Calculated properties

crystal & space group & case & theory & remark & result \\
\hline
isolated He⁰–W⁰ atom pair & - & lowest-lying state found, central collision (b = 0), energy in the centre-of-mass frame & scalar-relativistic Hartree-Fock & not checked against measurements & distance of closest approach r0 at E = 300 eV 0.4728 Å; distance of closest approach r0 at E = 1000 eV 0.2976 Å; distance of closest approach r0 at E = 3000 eV 0.1829 Å \\
aminated monoclinic HfO2(001), with 3.8 bridging NH2 and 3.8 bridging OH per nm² & - & band of the twist of NH2 bonded to two Hf (mixed with the wag of NH2 bonded to two Hf; 4 modes per cell), cell area 1.1 nm² & r2SCAN+rVV10 & - & weight of the assigned motion in the band 65 % \\
the reaction Cu(acac)2* → Cu(CH3C(O)CHC(CH2)O)(acac)* + H* on Al-terminated θ-CuAl2(001) precovered with 2.7 CH3CH(CH2)CH3 per nm² & - & 1.83 nm² cell, acac: acetylacetonate & rev-vdW-DF2 & the surface itself rearranges; the search may have missed a lower arrangement of the layer & breaking C-H bond distance at the TS 1.68 Å; imaginary frequency of the transition state (magnitude, rigid slab) 1005 cm⁻¹; net Bader charge of the adsorbate at the transition state -4.26 e; change in forward activation energy on including zero-point energy -0.17 eV \\
Ru(0001) (clean surface) & - & reaction Ru(cymene)(chd) → Ru(cymene)* + chd* (Ru(cymene)(chd) = (1,3-cyclohexadiene)(p-cymene)ruthenium) at a full inhibitor layer of aniline (bound by aniline → C6H6N* + ½ H2; 1.9 per nm²), 1.57 nm² supercell & optB88-vdW//r2SCAN+rVV10 & not checked against measurements; a spectator ligand has slipped on or left its metal; from a constrained structure, not a true saddle; its electronic state is in doubt & ΔETS (vs. separated reactants) 1.25 eV; surface reaction barrier starting from the adsorbed state 2.56 eV; ΔETS, inhibited minus uninhibited surface, each at its best site 3.31 eV \\
beta-ZrSi & Cmcm & (100) top surface, current along [001], single crystal with fully diffuse surfaces & r2SCAN + a Boltzmann size-effect model & not checked against measurements; its bulk resistivity comes from a calculation that missed its lab check & electrical resistivity at T = 295 K for a square cross-section interconnect line with 5 nm width 45.5 micro-ohm cm; electrical resistivity at T = 295 K for a square cross-section interconnect line with 10 nm width 28.8 micro-ohm cm; electrical resistivity at T = 295 K for a square cross-section interconnect line with 20 nm width 19.9 micro-ohm cm \\
aqueous half-reaction [Ti(OH)(H2O)5]³⁺ + H⁺ + e⁻ ⇌ [Ti(H2O)6]³⁺ & - & - & r2SCAN-D4/SMD//B3LYP-D4 with 12 explicit outer waters & the method's mean absolute error on like measurements is 0.30 V & standard redox potential (vs. SHE) -0.25 V \\
short-circuited TiB2(0001)/Al0.67Sc0.33N(0001)/TiB2(0001) capacitor with a wurtzite film and Ti-terminated electrodes & - & thickness 8 cation layers, zigzag-chain ordering of the minority cation, TiB2 in the AlB2 structure strained to the film's in-plane lattice, single domain, abrupt interfaces & r2SCAN+rVV10 & not checked against measurements & lower principal misfit strain in the electrode fitted to the film (+ tensile, − compressive) -6.8 %; higher principal misfit strain in the electrode fitted to the film (+ tensile, − compressive) -6.3 % \\
amorphous InGaZnO4 of low density (5.24 g/cm³) & - & Zn atom (neighbours O at 1.86, 1.96 and 1.98 Å; nearest metal Zn at 2.87 Å; 2.13 Å from the defect) at an O vacancy (charge +1; the missing O was bonded to 1 In, 1 Ga and 1 Zn; nearest metals In at 1.8 Å, Zn at 2.1 Å, Ga at 2.8 Å, In at 3.0 Å and Ga at 3.3 Å) & HSE06 on r2SCAN geometries & not checked against measurements; a learned potential made the glass; the isotropic part lacks core polarization; this form is never the stable one in HSE06 & isotropic ⁶⁷Zn hyperfine coupling constant 8.5 MHz; ⁶⁷Zn hyperfine coupling Axx (smallest-magnitude principal value) 6.2 MHz; ⁶⁷Zn hyperfine tensor eigenvalue of second-largest magnitude 7.6 MHz; largest-magnitude ⁶⁷Zn A-tensor principal component 11.7 MHz \\
Ca1 Cu2 Sn2 & C2/m & crystal structure from r²SCAN, cell edges b, c, a in order of increasing length & r2SCAN with spin–orbit coupling + Boltzmann transport with a constant mean free path & the same calculation in r2SCAN missed its lab check & apparent charge-carrier density from the modulus of the mean Hall constant at 295 K 2.80 ×10²² cm⁻³; Hall mobility at 295 K divided by the mean free path in nm 1.46 cm2/V·s \\
one Ni atom on defect-free freestanding single-layer 1H-MoS2 & - & - & rev-vdW-DF2 on r2SCAN+rVV10 geometries & not checked against measurements & energy barrier for passing through the monolayer from the landing site 3.55 eV \\
amorphous 4:2:3 indium-gallium-zinc oxide & - & H atom (of a hydroxyl; nearest O at 1.005 and 1.69 Å; its O has Zn at 1.97 Å (which has 4 O), In at 2.15 Å (5 O), Zn at 2.24 Å (4 O)) at interstitial H (charge +1; as a hydroxyl; nearest metals Zn at 2.4 Å, In at 2.5 Å, Zn at 2.6 Å, In at 2.7 Å and Ga at 3.0 Å) & r2SCAN & such values missed their lab check, which had only other elements; a learned potential made the glass & electric quadrupole coupling constant C_Q of the ²H nucleus 0.183 MHz; asymmetry parameter of the nuclear quadrupole interaction 0.08 \\
non-crystalline SiO2 & - & one Kr atom, closest guest–host pair Kr···O at 2.69 Å, in one cell's bottleneck, bounded by a ring of 8 Si plus 8 O and centred 2.05 Å from the nearest atom of the glass without the guest & r2SCAN on r2SCAN+rVV10 geometries & not checked against measurements; a learned potential made the glass & overall permeation barrier along the optimal minimum-energy path (MEP) through the glass, referenced to the isolated gas species 1.90 eV; ETS − E_min for diffusion (TS: highest point of the easiest path through the glass, min: lowest-energy site) 1.96 eV \\
HfO2 doped with 6.25% W (cation-site basis) in the polar orthorhombic Pca2_1 phase, with 3.12% cation vacancies (cation-site basis) as charge compensation & - & no applied stress, one SQS realization with cell contents Hf29W2O64 & r2SCAN+rVV10 & - & orientationally averaged static dielectric constant, clamped cell 22.4; static dielectric constant along the long a axis at fixed strain 20.2; ε22^S (static) 23.1; static relative permittivity εr along the polar c-axis at constant strain 23.9 \\
a Si dangling bond (backed by two Ge and one Si) near the interface of HfO2/SiO2 on Si0.75Ge0.25(001) strained to Si & - & 0.6 Å into the Si0.75Ge0.25 from interface 4, the lower (001) face of Si0.75Ge0.25 against SiO2, total charge 0, reaction: Si• + HF → Si-F + H & r2SCAN + harmonic transition-state theory & one path at one site in one model; a route with other bond changes is lower; the released atom ends up bonded, not free; only H's modes are counted; no tunnelling; not checked against measurements & deuterium kinetic isotope effect (kH/kD) on the forward rate constant at 125 °C 6.3; deuterium kinetic isotope effect (kH/kD) on the forward rate constant at 400 °C 2.8; reverse H/D kinetic isotope effect at 125 °C 2.5; reverse H/D kinetic isotope effect at 400 °C 1.8 \\
gas-phase reaction BHCl2 → BCl + HCl & - & - & r2SCAN-D4//PBE0-D3(BJ) & the same calculation in ωB97M-V missed its lab check on main-group barriers; the saddle lies below the separated products & single-step activation enthalpy at 298 K 340.1 kJ mol⁻¹ \\
amorphous 2:1:2 indium-gallium-zinc oxide & - & O atom (bonded to 1 In and 3 Zn; 2.99 Å from the defect) at an O vacancy (charge +2; the missing O was bonded to 1 Ga and 3 Zn; nearest metals Ga at 2.1 Å, Zn at 2.2 Å, Zn at 2.3 Å, Zn at 2.7 Å and Zn at 3.2 Å) & r2SCAN & such values missed their lab check; a learned potential made the glass; includes a lasting rearrangement of the glass & nuclear quadrupole coupling constant C_Q of ¹⁷O -1.21 MHz; asymmetry parameter of the nuclear quadrupole interaction 0.67 \\